{"compound": "NpSi2", "space_group": "C2/c", "system": "+3.6% uniaxial strain along [010], other dimensions held", "method": "DFT-PBEsol", "density of states within about 0.4 eV of the Fermi level [states/eV per atom]": 1.903, "largest spin moment on one atom [μB]": 3.381, "uniaxial stress, positive in tension [GPa]": 7.918}
{"compound": "C3 Hf1 Si1 Ti3", "space_group": "R3m", "method": "MACE-MPA-0 (machine-learned potential)", "elastic constant C44 [GPa]": 112.1, "Poisson's ratio (Hill average)": 0.237, "longitudinal speed of sound in a polycrystal [km/s]": 7.271, "transverse speed of sound in a polycrystal [km/s]": 4.270, "elastic Debye temperature [K]": 608.9}
{"compound": "zinc-blende mercury selenide", "method": "DFT-PBEsol", "energy relative to the P63/mmc structure [meV/atom]": -111.4}
{"compound": "HfS2 (hafnium disulfide)", "space_group": "Pca2_1", "method": "BLYP", "hole mass (harmonic mean over directions) [m_e]": 0.376}